First-principles data

- CaSeO2 (P3, #143), element: Se: r2SCAN, initial state alone average Se 3d5/2 binding energy in the initial-state approximation 54.39 eV, site-to-site spread (max − min) of Se 3d5/2 binding energies in the initial-state approximation 5.20 eV